Within N12, orthorhombic NbPd$_{7}$ (space group Fmmm) is found to have a V/N of 15 Å³/atom. Within LDA, Hf$_{Cu}$ in tetragonal CuPN$_{2}$ (space group I$\bar{4}$2d) (sublattice concentration 1/10) (remark: doubtful: the moment doesn't fit the electron count, so bands are partly filled on this k-mesh) is found to have a calculated maximum bandgap in the neighbourhood of the Fermi energy of 1.441 eV and a calculated gap between the highest occupied and lowest unoccupied levels of 0.000 eV. hexagonal tricobalt nitride was studied in SOGGA, where its density of states N(E) averaged over approximately E$_{F}$ ± 0.4 eV equals 1.274 states/eV per atom, its spin polarisation in the vicinity of the Fermi level equals -49.52 % and its largest atomic spin magnetic moment equals 0.945 Bohr magnetons. Within TM, Zr$_{Ca}$ in tetragonal CaFeCoC$_{2}$ (space group I$\bar{4}$m2) (sublattice concentration 1/5) is found to have a density of states N(E) averaged over approximately E$_{F}$ ± 0.4 eV of 0.444 states/eV per atom. Neutral V$_{Sb}$ (next to 3 Al and 1 Ga) in trigonal Ga$_{3}$AlP$_{2}$Sb$_{2}$ (space group P3m1) (vs. pure elements, 32 atoms/cell) was studied in r2SCAN+rVV10+SOC (remark: doubtful: it includes the strain energy of another functional's geometry), where its ΔE$_{f}$ equals 3.0 eV. Within r2SCAN, tetragonal SrFe$_{2}$PAs (space group I4mm) is found to have a lattice constant a of 3.843 Å and a c lattice constant of 11.60 Å. the η-manganese(II) nitride (101) surface (space group I4/mmm) (slab thickness = 10.9 Å) was studied in PET-OMat-S (machine-learned potential) (remark: not the ground state), where its surface formation energy equals 1.5 J/m2. Within HSE06, Sb$_{Ge}$ (4-fold site) in orthorhombic Ba$_{2}$Cu$_{4}$SnGe$_{3}$ (space group C222) (sublattice concentration 1/9) is found to have an energy of substitution of -0.6 eV. Within MEAM (force field), V2Pt (space group Fmmm) is found to have an elastic stiffness coefficient c$_{44}$ of 68.79 GPa, a ν$_{H}$ of 0.307, a v$_{L}$ (polycrystal) of 5.170 km s⁻¹, a polycrystalline transverse sound velocity of 2.728 km s⁻¹ and a Debye temperature from elastic wave velocities of 375.1 K. Within TM, S$_{O}$ in rhombohedral CsRbSn$_{2}$O$_{3}$ (space group R$\bar{3}$m) (sublattice concentration 1/12) (remark: doubtful: it includes the strain energy of another functional's geometry) is found to have an energy of substitution of 2.1 eV. Within MACE-MPA-0 (machine-learned potential), the orthorhombic Cs$_{3}$VO$_{2}$S$_{2}$ (100) surface (space group Imm2) (slab thickness = 9.8 Å) (remark: doubtful: the cells may differ in a second way, such as a distortion that only some of them made, so their differences needn't come from the stated change) is found to have a surface formation energy of 0.2 J/m2. Within HSE06, In$_{Ge}$ (site 4 of 12) in monoclinic ordered Sn$_{0.125}$Ge$_{0.75}$Si$_{0.125}$ (space group Cm) (sublattice concentration 1/36) is found to have an energy of substitution of 0.6 eV.